Simulation summary

Cu2 O3 Si1 [Cmc2$_1$], hole transport by HSE06 with spin–orbit coupling -> maximum power factor divided by relaxation time at 300 K 12 ×10¹⁰ W/(m K² s), maximum power factor divided by relaxation time at 600 K 33 ×10¹⁰ W/(m K² s), maximum power factor divided by relaxation time at 900 K 49 ×10¹⁰ W/(m K² s)
chalcopyrite magnesium silicon arsenide, n-type carriers by HSE06 with spin–orbit coupling -> (S²σ/τ)_max at T = 300 K subject to abs(S) ≥ 100 μV/K 2.4 ×10¹⁰ W/(m K² s), (S²σ/τ)_max at T = 600 K subject to abs(S) ≥ 100 μV/K 19 ×10¹⁰ W/(m K² s), (S²σ/τ)_max at T = 900 K subject to abs(S) ≥ 100 μV/K 50 ×10¹⁰ W/(m K² s)